Calculated properties

Formula & Space group & Case & Functional & Remark & Result \\
\hline
KHBr2 & C2/c & - & r²SCAN & - & energy of formation -1.2 eV per atom \\
ZrScRu2Co4C2 & I4/mmm & - & HISS & doubtful & energy of mixing from ScRuCo2C and ZrRuCo2C in the P4/mmm structure -94.21 meV/atom \\
Li2LuBiTe4 & P2/m & - & AM05 & - & energy of formation -0.9 eV per atom \\
NaLaIn2Cl6 & R3 & - & r²SCAN & - & lattice constant a 7.681 Å; lattice constant c 18.64 Å; density 3.161 g/cm³; mean distance to the nearest neighbour 2.845 Å; mean distance from In to its 6 nearest neighbours 3.223 Å \\
RbBeP & P-6m2 & - & DD-RSH-CAM & - & computed smallest direct gap 1.972 eV \\
ZnHg3Te4 & Amm2 & - & r²SCAN & - & density 7.258 g/cm³; mean distance to the nearest neighbour 2.752 Å; lattice constant a 4.558 Å; lattice constant b 9.137 Å; lattice constant c 12.94 Å; mean distance from the Zn site to its 4 nearest neighbours 2.697 Å \\
CdHg3Te2Se2 & C2 & - & HSE06 & doubtful: it includes the strain energy of another functional's geometry & energy of mixing from CdHg3Se4 and CdHg3Te4 in the I-42m structure 6.997 meV/atom \\
MgHg4S4Se & R3m & +0.8% biaxial strain in the (0001) plane & PBEsol+D3(BJ) & - & energy relative to the unstrained cell 0.796 meV/atom; mean in-plane stress, positive in tension 0.639 GPa \\
Ba2SrAl2As4 & C2/m & - & LDA & - & energy of formation -1.0 eV per atom \\
CaMgAgEu & F-43m & - & HSE06 & not the ground state & density of states within about 0.2 eV of the Fermi level 0.722 states/eV per atom; spin polarisation near the Fermi level -4.61 %; shear modulus (Hill average) 11.14 GPa; Young's modulus (Hill average) 28.98 GPa; elastic constant C11 33.74 GPa; elastic constant C12 19.56 GPa \\
Mg3Ni2Pd4Sb3 & Imm2 & - & r²SCAN & - & density 8.357 g/cm³; mean distance to the nearest neighbour 2.718 Å; lattice constant a 4.508 Å; lattice constant b 13.49 Å; lattice constant c 6.413 Å; mean distance from Pd to its 8 nearest neighbours 2.777 Å \\
CrHfAs2 & P-3m1 & - & optPBE-vdW & - & density of states within about 0.4 eV of the Fermi level 0.501 states/eV per atom; largest spin moment on one atom 2.759 μB \\
Ti2AgPdGa2 & P-6m2 & at 12 GPa & HSEsol & - & density of states within about 0.2 eV of the Fermi level 0.429 states/eV per atom \\
Mo2Ru2CoIrSi6 & Fmm2 & - & r2SCAN+SOC & - & volume 15 Å³ per atom \\
LaRu2In2C & P4/mmm & - & PET-OMAD-S (machine-learned potential) & without LO-TO splitting & top optical phonon 367 cm⁻¹ \\
TaZrMo2P4 & Pmm2 & - & r²SCAN & - & resistivity at 300 K 38 μΩ cm \\